Simulation summary

## tetragonal GaAl$_{5}$P$_{6}$ (P-4m2), under an applied pressure of 3 GPa
DFT-HSE06 results
computed band gap E$_{g}$: 2.22 eV

## CaRhP (P-6m2)
DFT-r2SCAN results
ρ × λ parallel to the c axis: 33.72 10⁻¹⁶ Ω m²

## CdGa4Sb4Te (R3m)
PET-OMAD-S (machine-learned potential) results
lowest optical-branch frequency at the BZ center (negative for an imaginary mode): 27.21 cm⁻¹
mean κ$_{lat}$ (T = 300 K): 7.565 W m-1 K-1
in-plane (⊥ c) lattice thermal conductivity at room temperature: 8.764 W m-1 K-1
lattice thermal conductivity parallel to c (300 K): 5.166 W m-1 K-1
κ$_{l}$,avg (300 K, no isotope scattering): 7.696 W m-1 K-1

## hexagonal HfMoN$_{2}$ (P-6m2)
DFT-r2SCAN results
unit cell dimension a: 3.619 Å
lattice constant c: 4.441 Å
mass density: 9.970 g/cm3
average nearest-neighbor distance ⟨d$_{NN}$⟩: 2.090 Å
mean separation ⟨d⟩ between molybdenum and its 5 closest neighbors: 2.142 Å

## tetragonal NOClF$_{4}$ (I4cm)
rVV10 results
V/N: 14.2 Å3/atom

## rhombohedral Sn$_{3}$Si$_{7}$ (R3m)
MACE-MPA-0 (machine-learned potential) results
c$_{44}$: 25.10 GPa
polycrystalline Poisson's ratio ν (Hill average): 0.328
calculated Vickers hardness (empirical relation): 4.331 GPa
isotropic aggregate V$_{P}$: 5.490 km/s
transverse elastic wave velocity in the polycrystal: 2.775 km/s
Debye temperature Θ$_{D}$ from the average sound velocity: 318.3 K

## monoclinic KAsF$_{4}$ (C2), +0.75% isotropic strain within the (001) plane
GW (G0W0@r2SCAN) results
computed E$_{g}$^dir: 8.603 eV

## orthorhombic Mg$_{3}$CdO$_{4}$ (Pmm2)
TASK results
CBM effective mass: 0.38 m₀

## orthorhombic Cs$_{2}$Ag$_{2}$Si$_{3}$C (Pmm2)
r2SCAN+D3(BJ) results
remark: doubtful
reciprocal of the direction-averaged inverse hole effective mass: 1.361 m₀

## orthorhombic VCr$_{3}$W$_{2}$ (Amm2)
DFT-HSE06 results
isotropic aggregate V$_{P}$: 6.039 km/s
transverse elastic wave velocity in the polycrystal: 3.102 km/s
Debye temperature Θ$_{D}$ from the average sound velocity: 439.3 K

## cubic Cs$_{2}$NaScH$_{6}$ (Fm-3m)
PET-MAD-S 1.6+D3(BJ) (machine-learned potential) results
K$_{0}$: 21 GPa

## Hf2Ti3NbN6 (P-3m1)
DFT-PBEsol results
V/N: 10.2 Å3/atom

## cubic Pt$_{4}$In$_{7}$Sn (P-43m)
DFT-r2SCAN results
formation energy per atom: -0.59 eV/atom

## LaAgAlIn (F-43m)
DFT-PBEsol results
formation energy per atom: -0.30 eV/atom

## trigonal Li$_{2}$SiF$_{6}$ (P-31m)
PET-MAD-S 1.6 (machine-learned potential) results
remark: without LO-TO splitting
ω$_{max}$(Γ): 692 cm⁻¹

## monoclinic Mg$_{2}$As$_{2}$S$_{4}$BrCl (Cm), constrained to the Mg$_{2}$Sb$_{2}$S$_{4}$BrCl lattice
DFT-HSE06 results
computed band gap E$_{g}$: 1.83 eV